DFT results

NaLiHgSe2 [C2/m, #12] | r²SCAN+rVV10 | E_above_hull: 37 meV atom⁻¹ | atomisation energy per atom: 2.67 eV per atom | density ρ: 5.32 g/cm^3 | formation energy per atom including spin-orbit coupling: -0.895 eV per atom